formula & case & functional & remark & result \\
\hline
hydroxylated low-cristobalite SiO2(101) with 4.9 non-geminal silanols per nm² & etch step F2(g) → F (near the surface, with no covalent bond to it) + F (on the site's own Si), with none of the surface's bonds parted, where F isn't free, but shares its unpaired electron with O, 2.1 Å away (the first reaction of F2 near the Si-O back bond of (*O)3SiF), 1.63 nm² slab cell & HSE06-D3(BJ)//r2SCAN+rVV10 & not checked against measurements & energy of adsorption before the reaction step (negative if bound) -0.08 eV \\
clean Ge(111)-2×2 with adatoms & reaction SbCl3(g) → SbCl2* + Cl* (dissociative adsorption; SbCl2 goes to the Ge rest atom and Cl to the Ge adatom) at an adatom and the nearest rest atom (bare Ge and bare Ge), 1.66 nm² cell & rev-vdW-DF2//r2SCAN+rVV10 & not checked against measurements & energy of adsorption before reaction, with negative values for bound states -0.74 eV; energy of the product relative to the separated reactants -1.38 eV \\
amorphous Al2O3 with 7.2 F per nm² & ligand transfer F* + GeCl4 → Cl* + GeFCl3, which hands Cl to a top Al atom (originally bonded to 2 O and 2 F), 1.11 nm² cell & rev-vdW-DF2//r2SCAN+rVV10 & not checked against measurements; one patch of a glass that a learned potential made; the surface is metastable, as it has a lower form & energy of adsorption before the reaction step (negative if bound) -0.50 eV; energy change of reaction, separated reactants to products after desorption 0.36 eV; energy change from the separated reactants to the products as adsorbed, desorption not included 0.08 eV; ΔE_des of the gaseous product 0.29 eV \\
β-phase Si3N4(0001) with surface group densities of 6.0 nm⁻² (NH2) and 6.0 nm⁻² (NH) & reaction N-H* + VO(OiPr)3 → N-VO(OiPr)2* + iPrOH (first ligand exchange), in-plane supercell area 1.50 nm² & HSE06-D3(BJ)//r2SCAN+rVV10 & not checked against measurements & energy of adsorption before reaction, with negative values for bound states -1.01 eV; energy change on going from the separated reactants to the separated products -0.33 eV; E_rxn with the gaseous product still adsorbed, relative to the separated reactants -0.76 eV; energy of desorption of the gaseous product 0.43 eV \\
clean GaAs(001)-β2(2×4) & reaction CBr4(g) → CBr3* + Br* (dissociative adsorption) at the two atoms of one dimer (bare As and bare As), the dimer is a top one, 2.55 nm² cell & ωB97M-V//r2SCAN+rVV10 & not checked against measurements; the adsorbed state is at another site & energy of adsorption before reaction, with negative values for bound states -0.45 eV \\
pristine monoclinic ZrO2(-111) & etch step NF3(g) → 2 F (each on 1 Zr) + F (on 2 Zr) + N (on 1 O), which forms NO, with the surface's Zr-O and Zr-O parted, where the NO is held as a cation (NF3 breaking its N-F bond), 1.33 nm² slab cell & HSE06-D3(BJ)//r2SCAN+rVV10 & not checked against measurements & energy of adsorption before the reaction step (negative if bound) -0.38 eV; E(product) − E(separated reactants) -5.11 eV \\
Si(111), with one H on each top Si atom & etch step H(g) → H (on the site's neighbour Si), with none of the surface's bonds parted (the first reaction of H• near the Ge-Si back bond of (*Si)GeH2(OH)), 1.15 nm² cell & rev-vdW-DF2//r2SCAN+rVV10 & not checked against measurements & energy change on adsorption of the intact reactant (negative if bound) -0.10 eV; E(product) − E(separated reactants) -0.82 eV \\
hydroxylated wurtzite ZnO(0001), with 5.6 bridging OH per nm² & reaction O-GaCl2* + H2O → O-GaCl(OH)* + HCl (co-reactant's ligand exchange; following O-H* + GaCl3 → O-GaCl2* + HCl; the grafted Ga is bonded to one O and one OH of the surface), 1.08 nm² cell & HSE06-D3(BJ)//r2SCAN+rVV10 & not checked against measurements; the polar slab has an unscreened field; the reference surface relaxed to a lower form & energy of adsorption before reaction, with negative values for bound states -1.18 eV; energy change on going from the separated reactants to the separated products 2.00 eV; reaction energy at the most stable site found, from separated reactants to separated products 0.63 eV \\
clean (110) surface of InAs & reaction CBr4(g) → CBr3* + Br* (dissociative adsorption; CBr3 goes to the In atom and Br to the As atom) at two bonded surface atoms (bare In and bare As), in-plane supercell area 1.57 nm² & r2SCAN+rVV10 & not checked against measurements & energy of adsorption before reaction, with negative values for bound states -0.69 eV; reaction energy ΔE, separated reactants → product, at the most favorable site found -2.39 eV \\
GaN(0001) surface with OH on three out of every four top Ga atoms and H2O on the fourth & reaction O-H* + TiCl4 → O-TiCl3* + HCl (first ligand exchange), in-plane supercell area 1.05 nm² & r2SCAN+rVV10 & not checked against measurements; other bonds change too; the polar slab has an unscreened field & energy of adsorption before reaction, with negative values for bound states -1.51 eV; energy change on going from the separated reactants to the separated products -1.03 eV; E_rxn with the gaseous product still adsorbed, relative to the separated reactants -1.62 eV; energy of desorption of the gaseous product 0.59 eV \\
hydroxylated m-HfO2(-111) surface bearing 2.3 terminal and 2.3 bridging OH plus 2.3 H2O per nm² & reaction O-H* + SiH2(NEt2)2 → O-SiH2(NEt2)* + HNEt2 (first ligand exchange), in-plane supercell area 1.31 nm² & r2SCAN+rVV10 & not checked against measurements & energy of adsorption before reaction, with negative values for bound states -1.11 eV; reaction energy at the most stable site found, from separated reactants to separated products -1.29 eV \\